Task: estimate the r2SCAN+rVV10 result for a neutral Ge vacancy defect (Vac_Ge) in Co₂GaGe (Fm3̄m) (32-atom cell).
Answer: density of states within about 0.4 eV of the Fermi level 0.430 states/eV per atom, spin polarisation near the Fermi level 17.13 % and largest spin moment on one atom 0.747 μB

Task: estimate the hybrid DFT (HSE06) result for a neutral N-on-C antisite defect (N_C) in CrNbCN (R3m) (28-atom cell).
Answer: density of states within about 0.4 eV of the Fermi level 0.154 states/eV per atom, spin polarisation near the Fermi level -71.37 %, net spin moment of the cell 13.06 μB and largest spin moment on one atom 2.453 μB

Q: What does DFT-PBEsol give for YCu₄Ga₆ (P6̄m2)?
A: The density of states within about 0.4 eV of the Fermi level is 0.311 states/eV per atom.

Q: What does HLE17 give for neutral interstitial O (Oᵢ) in Ti₂CSb (R3̄m) (28-atom cell)?
A: The density of states within about 0.4 eV of the Fermi level is 0.768 states/eV per atom.

Q: What does optB88-vdW give for Ru₂Zn₁₁In (C2) (far pair)?
A: The density of states within about 0.4 eV of the Fermi level is 0.381 states/eV per atom.

Task: estimate the DFT-PBEsol result for Cu at the Zn position (Cu_Zn) in Pt₅PdZn₂ (Pbam) (1 in 8).
Answer: density of states within about 0.4 eV of the Fermi level 0.800 states/eV per atom

Q: What does AM05 give for a neutral Ag vacancy defect (Vac_Ag) (5-fold site) in LaAg₂Al₂ (P4/nmm) (40-atom cell)?
A: The density of states within about 0.4 eV of the Fermi level is 0.611 states/eV per atom.

Q: What does DFT-PBEsol give for a neutral B vacancy defect (Vac_B) (site 1 of 3) in Ti₃WMo₂B₄ (Amm2) (30-atom cell)?
A: The density of states within about 0.4 eV of the Fermi level is 0.444 states/eV per atom.